DFT-LDA run on RbMgSb in P4/nmm (remark: without LO-TO splitting) finished: highest zone-center phonon frequency = 264 cm-1
DFT-LDA run on tetragonal SrLiN in I4mm finished: mean electron effective mass = 0.26 m_e
OFR2 run on SrRh2B2 in Fddd (remark: doubtful: it includes the strain energy of another functional's geometry) finished: formation energy = -0.62 eV/atom
r2SCAN meta-GGA run on orthorhombic Nb3CO2 in Amm2 finished: lattice constant a = 2.981 Å, lattice constant b = 9.442 Å, lattice constant c = 5.061 Å, density = 7.524 g/cm³, mean distance to the nearest neighbour = 2.089 Å, mean distance from O to its 5 nearest neighbours = 2.208 Å
r2SCAN meta-GGA run on tetragonal KMgSb in P4/nmm finished: highest zone-centre vibration of the computed cell = 269.5 cm⁻¹
DFT (PBEsol) run on cubic TiPtCuAl in F-43m, on the lattice of TiNiCuAl finished: density of states within about 0.2 eV of the Fermi level = 0.338 states/eV per atom, mean Fermi velocity = 2.480 10⁵ m/s, Drude plasma energy (mean over directions) = 1.572 eV, resistivity times mean free path, ρλ (mean over directions) = 41.26 10⁻¹⁶ Ω m²
r2SCAN+rVV10 run on tetragonal FePd2Cu in P4/mmm, -0.75% uniaxial strain along [001] finished: density of states within about 0.2 eV of the Fermi level = 0.575 states/eV per atom, mean Fermi velocity = 4.987 10⁵ m/s, spin polarisation near the Fermi level = -57.49 %, largest spin moment on one atom = 3.356 μB, energy relative to the unstrained cell = 0.121 meV/atom, uniaxial stress, positive in tension = -0.383 GPa
SevenNet-l3i5 (machine-learned potential) run on trigonal Ba3Au2Zn2As4 in P-3m1, +1.5% uniaxial strain along [1-100] finished: energy relative to the unstrained cell = 1.172 meV/atom, uniaxial stress, positive in tension = 0.920 GPa
HSE06 hybrid DFT run on tetragonal InHf4N4 in I4/m finished: computed band gap = 0.00 eV
vdW-DF2 run on cubic Sr4Ag in Pm-3m finished: computed band gap = 0.00 eV
PBEsol+D3(BJ) run on orthorhombic ordered Al0.6Ga0.4As in Imm2 finished: volume = 22.4 Å³/atom
rev-vdW-DF2 run on monoclinic Pt3S4Se2 in C2/m finished: volume = 19.8 Å³/atom
PET-OMAD-S (machine-learned potential) run on LaPt2Al3 in P6/mmm (remark: without LO-TO splitting) finished: highest zone-center phonon frequency = 401 cm-1
DFT (PBEsol) run on rhombohedral B7P4Sb3 in R3m finished: volume = 14.2 Å³/atom
DFT (PBEsol) run on rhombohedral ordered AgIn0.5Ga0.5O2 in R-3m, 1 + 1 superlattice (remark: doubtful) finished: static dielectric constant = 10.7
DFT (PBEsol) run on CsCl-type RhIn in Pm-3m, +1.6% biaxial strain in the (110) plane, other dimensions held finished: density of states within about 0.2 eV of the Fermi level = 0.628 states/eV per atom, mean Fermi velocity = 3.940 10⁵ m/s, energy relative to the unstrained cell = 9.478 meV/atom, mean in-plane stress, positive in tension = 5.572 GPa